Calculated properties

Crystal; Theory; Remark; Result
Fm-3m BaSe(100) on Fm-3m CaF2(111); r²SCAN+rVV10; -; "work of separation (WoS) 0.375 J m⁻²; minimum interfacial distance 2.70 Å; interfacial dipole -0.0234 eV"
Bi2O2Se(103) on top of Bi2GeTe4(0001); r²SCAN+rVV10; -; "work of separation (WoS) 0.366 J m⁻²; minimum interfacial distance 3.22 Å; interfacial dipole 0.0136 eV"
AlInN2(100) [wurtzite (11-20)] on top of Ge3N4(10-10); r²SCAN+rVV10; -; "work of separation (WoS) 2.72 J m⁻²; minimum interfacial distance 1.75 Å; interfacial dipole -0.296 eV"
TaB2(0001) on top of VFeSb(110); r²SCAN+rVV10; this method failed a lab check: work of separation; work of separation (WoS) 4.37 J m⁻²
TiSe2(0001) on top of RbCl(100); r²SCAN+rVV10; this method failed a lab check: work of separation; work of separation (WoS) 0.215 J m⁻²
Nb3Al2C(100) on top of HfO2(001) [Pbca], coincidence cell 2; r²SCAN+rVV10; this method failed a lab check: work of separation; work of separation (WoS) 2.21 J m⁻²
Co2FeAl(111) on top of trigonal La2O3(0001); r²SCAN+rVV10; this method failed a lab check: work of separation; work of separation (WoS) 2.24 J m⁻²
TiN(100) on top of Lu(0001); r²SCAN+rVV10; -; "work of separation (WoS) 2.67 J m⁻²; minimum interfacial distance 2.28 Å; work function of TiN minus that of Lu -0.756 eV"
Fm-3m Ag(111) on P63/mmc Li3P(10-10), fit 4; r²SCAN+rVV10; this method failed a lab check: work of separation; work of separation (WoS) 0.799 J m⁻²
YPd3(100) on top of MoSi2(001); r²SCAN+rVV10; -; "work of separation (WoS) 4.23 J m⁻²; minimum interfacial distance 2.25 Å; work function of YPd3 minus that of MoSi2 0.196 eV"
Pm-3m NiAl(110) on P6/mmm ScB2(10-11), fit 4; r²SCAN+rVV10; -; "work of separation (WoS) 3.07 J m⁻²; minimum interfacial distance 2.04 Å; work function of NiAl minus that of ScB2 1.09 eV"
F-43m BP(110) on P-4m2 CdZnTe2(100) [zincblende (110)]; r²SCAN+rVV10; -; "work of separation (WoS) 0.842 J m⁻²; minimum interfacial distance 2.34 Å; interfacial dipole 0.820 eV"
In(110) on top of Ag2BaSnS4(001); r²SCAN+rVV10; this method failed a lab check: work of separation; work of separation (WoS) 0.477 J m⁻²
C2/m NbSb2(001) on Ia-3 Lu2O3(110); r²SCAN+rVV10; this method failed a lab check: work of separation; work of separation (WoS) 1.77 J m⁻²
MgTiO3(0001) on top of Ba3P2O8(0001), coincidence cell 2; r²SCAN+rVV10; -; "work of separation (WoS) 1.40 J m⁻²; minimum interfacial distance 1.98 Å; interfacial dipole -0.0337 eV"
tetragonal GeO2(110) on top of Tm2O2S(0001), coincidence cell 2; r²SCAN+rVV10; -; "work of separation (WoS) 0.537 J m⁻²; minimum interfacial distance 2.47 Å; interfacial dipole -0.292 eV"
AgScO2(0001) on top of hexagonal GaN(0001)A; r²SCAN+rVV10; -; "work of separation (WoS) 1.68 J m⁻²; minimum interfacial distance 2.02 Å; interfacial dipole -1.47 eV"
KN3(112) on top of Ag2ZnSnS4(001); r²SCAN+rVV10; -; "work of separation (WoS) 0.465 J m⁻²; minimum interfacial distance 2.39 Å; interfacial dipole -0.990 eV"
Cmcm YGe3(001) on P63/mmc AuSn(10-10); r²SCAN+rVV10; -; "work of separation (WoS) 1.39 J m⁻²; minimum interfacial distance 2.52 Å; work function of YGe3 minus that of AuSn -0.407 eV"
GdInO3(10-10) on top of As2Se3(010); r²SCAN+rVV10; -; "work of separation (WoS) 0.433 J m⁻²; minimum interfacial distance 2.76 Å; interfacial dipole 0.0332 eV"
ZrTe(10-11) on top of Ti(0001), coincidence cell 2; r²SCAN+rVV10; -; "work of separation (WoS) 3.36 J m⁻²; minimum interfacial distance 2.67 Å; work function of ZrTe minus that of Ti -1.55 eV"
CoSi(110) on top of BP(110); r²SCAN+rVV10; this method failed a lab check: work of separation; work of separation (WoS) 2.43 J m⁻²
Fm-3m LiBr(100) on Pnma CaTiO3(010); r²SCAN+rVV10; -; "work of separation (WoS) 1.04 J m⁻²; minimum interfacial distance 1.96 Å; interfacial dipole 2.80 eV"
hexagonal ZnS(10-10) [4H polytype] on top of CuSbS2(001); r²SCAN+rVV10; -; "work of separation (WoS) 0.616 J m⁻²; minimum interfacial distance 2.26 Å; interfacial dipole 0.453 eV"